First-principles data

| Formula | System | Functional | Remark | Binding energy per unit area between the two layers [J m⁻²] |
|---|---|---|---|---|
| ZrSeHI | 2D sheet, two layers, parallel, Se over Zr | vdW-DF-cx | - | 0.330 |
| gallium selenide | 2D sheet, two layers, parallel, Se over Se | DFT (LDA) | - | 0.066 |
| SnHgSe2 | 2D sheet, two layers, parallel, Se over a hollow | DFT (LDA) | - | 0.254 |
| InGaSSe2 | sheet, two layers, parallel, Se over Se | r²SCAN+D3(BJ) | - | 0.173 |
| PbAt2 | 2D sheet, two layers, parallel, At over a deeper At | r²SCAN+rVV10 | - | 0.196 |
| boron monoselenide | 2D sheet, two layers, parallel, Se over B | r²SCAN+rVV10 | - | 0.262 |
| zinc metastannate | 2D sheet, two layers, parallel, O over O | MACE-MPA-0+D3(BJ) (machine-learned potential) | - | 0.193 |
| cadmium bromide | 2D sheet, two layers, parallel, Br over Br | rev-vdW-DF2 | - | 0.120 |
| Te2Se | 2D sheet, two layers, parallel, Te over Se | PET-OMat-S+D3(BJ) (machine-learned potential) | - | 0.265 |
| HfSSe | sheet, two layers, turned 180°, Se over S | PET-OMat-S+D3(BJ) (machine-learned potential) | - | 0.246 |
| SnAt2 | 2D sheet, two layers, parallel, At over At | DFT (LDA) | - | 0.075 |
| PbZnSeTe | 2D sheet, two layers, parallel, Se over Zn | r²SCAN+D3(BJ) | - | 0.259 |
| indium suboxide | 2D sheet, two layers, parallel, In over a deeper In | r²SCAN+D3(BJ) | doubtful | 0.351 |
| Po2Bi2S | sheet, two layers, turned 180°, Po over Po | r²SCAN+D4 | - | 0.172 |
| CaMgSbI | 2D sheet, two layers, parallel, I over Ca | r²SCAN+D3(BJ) | - | 0.178 |
| SnGeTe2 | 2D sheet, two layers, parallel, Sn over Te | rev-vdW-DF2 | - | 0.200 |
| Ag2BrI | 2D sheet, two layers, turned 180°, I over Ag | PET-MAD-S 1.6+D3(BJ) (machine-learned potential) | - | 0.237 |
| Sb2S2Te | sheet, two layers, turned 180°, S over S | PET-OMAD-S+D3(BJ) (machine-learned potential) | - | 0.339 |
| GaTeSiAs | 2D sheet, two layers, turned 180°, Te over Si | SevenNet-0+D3(BJ) (machine-learned potential) | - | 0.321 |
| GaAlSeS | 2D sheet, two layers, turned 180°, Se over S | r²SCAN+D3(BJ) | - | 0.166 |
| germanium phosphide | 2D sheet, two layers, parallel, P over Ge | MACE-MPA-0+D3(BJ) (machine-learned potential) | - | 0.449 |
| CaTlSCl | 2D sheet, two layers, parallel, Tl over Cl | rev-vdW-DF2 | - | 0.112 |
| NbS2H | 2D sheet, two layers, turned 180°, S over Nb | r²SCAN+D3(BJ) | - | 0.399 |
| TaNbCSe2 | 2D sheet, two layers, parallel, Se over Se | r²SCAN+D3(BJ) | - | 0.364 |